PBEsol ΔSCF on r²SCAN+rVV10 geometries run on dehydrated amorphous SiO2 with strained, exposed Si sites and 1.4 free OH/nm², C atom (bonded to 3 H and C; 1.8 Å above the adsorbate-free surface's top heavy atom) of intact adsorbed Hf(MeCp)2Me(OMe), coverage 0.69 per nm² (remark: not checked against measurements; one small patch, and a learned potential made the glass; the surface is metastable, as it has a lower form) finished: core-level C 1s binding-energy shift (relative to C bonded to 3 H and C in gaseous Hf(MeCp)2Me(OMe)) = -0.13 eV
r²SCAN ΔSCF on r²SCAN+rVV10 geometries run on clean Ru(0001), C atom (bonded to O, and to Ru of the surface) of intact adsorbed CO, coverage 0.99 per nm² (remark: not checked against measurements) finished: C 1s binding energy plus the adsorbate-free surface's work function minus the 1s binding energy of C bonded to O in gaseous CO = -5.71 eV, initial-state C 1s chemical shift referenced to O-bonded C in the free CO molecule, after adding the surface's pre-adsorption work function = 0.26 eV, final-state contribution to the C 1s core-level shift relative to C bonded to O in gas-phase CO, with the work function of the adsorbate-free surface added = -5.97 eV